Computed values

Q: What does optB86b-vdW give for As2 Ga3 In1 Sb2 (R3m) (remark: doubtful: it includes the strain energy of another functional's geometry)?
A: The enthalpy of formation is -0.1 eV per atom.

Q: What does HSE06 hybrid DFT give for BiInO2S (P4mm) (remark: doubtful: it includes the strain energy of another functional's geometry)?
A: The enthalpy of formation is -1.1 eV per atom.

Task: estimate the SevenNet-l3i5 (machine-learned potential) result for Ge1 V1 Zn1 (P4/nmm).
Answer: enthalpy of formation -0.2 eV per atom

Q: What does r2SCAN meta-GGA give for B4 Hf1 Ni4 Zr1 (Cmmm)?
A: The enthalpy of formation is -0.7 eV per atom.

Task: estimate the DFT (PBEsol) result for Bi4 Cd1 Ge2 Mg1 (I-4).
Answer: enthalpy of formation 0.1 eV per atom

Task: estimate the HSE06 hybrid DFT result for Pb1 Se1 Sn1 Te1 (P21/m).
Answer: enthalpy of formation -0.4 eV per atom

Task: estimate the SevenNet-0 (machine-learned potential) result for Li3PSe4 (P-43m).
Answer: enthalpy of formation -0.8 eV per atom

Task: estimate the DFT (PBEsol) result for Al3 Ga1 In4 Sb8 (I-4m2).
Answer: enthalpy of formation -0.1 eV per atom

Task: estimate the optB88-vdW result for Fe1 Si1 Y1 (P4/nmm).
Answer: enthalpy of formation -0.7 eV per atom

Q: What does HSE06 hybrid DFT give for Ge1 In3 (I4/mmm) (remark: doubtful: it relaxed to a cell whose proportions differ from the given one's by over 8%)?
A: The enthalpy of formation is 0.1 eV per atom.

Task: estimate the RPA@r²SCAN result for O4 Pb1 Sr3 (I4mm).
Answer: enthalpy of formation -2.4 eV per atom

Q: What does r2SCAN meta-GGA give for Ag4 Ba1 Ca1 S4 (C2/m)?
A: The enthalpy of formation is -1.0 eV per atom.

Task: estimate the DFT (PBEsol) result for CdGa2O4 (cadmium gallate) (P-42m).
Answer: enthalpy of formation -1.6 eV per atom
As measured, CdGa2O4 (Fd-3m) has a formation enthalpy of -324.1 kcal/mol, or -2.008 eV/atom (298 K).

Task: estimate the r2SCAN meta-GGA result for Al3 Hf1 In1 V2 (Fmm2).
Answer: enthalpy of formation -0.3 eV per atom

Q: What does HSE06 hybrid DFT give for Gd2 Pt1 Ru3 (R-3m)?
A: The enthalpy of formation is -0.5 eV per atom.

Task: estimate the r2SCAN meta-GGA result for CaAl2Te4 (Cccm).
Answer: enthalpy of formation -0.9 eV per atom

Task: estimate the r²SCAN+D3(BJ) result for K1 Na1 Sc1 Te4 Y1 (P2/m).
Answer: enthalpy of formation -1.5 eV per atom

Q: What does HSE06 hybrid DFT give for Ba1 Mg1 Pd2 Zn2 (P-3m1)?
A: The enthalpy of formation is -0.6 eV per atom.

Q: What does RPA@r²SCAN give for AgBO2 (silver metaborate) (C2/c)?
A: The enthalpy of formation is -1.6 eV per atom.

Q: What does DFT-LDA give for In1 S1 Sc1 Se3 Zn1 (P1)?
A: The enthalpy of formation is -0.9 eV per atom.

Q: What does HSE06 hybrid DFT give for LiCrO2 (lithium chromium oxide) (Cmcm)?
A: The enthalpy of formation is -2.3 eV per atom.

Q: What does DFT (PBEsol) give for CaAg2S2 (P-3m1)?
A: The enthalpy of formation is -0.9 eV per atom.

Q: What does SOGGA give for KLuS2 (potassium lutetium sulfide) (R-3m)?
A: The enthalpy of formation is -1.8 eV per atom.

Q: What does mBEEF give for Ge1 Nb1 Ta1 (Fmmm)?
A: The enthalpy of formation is -0.4 eV per atom.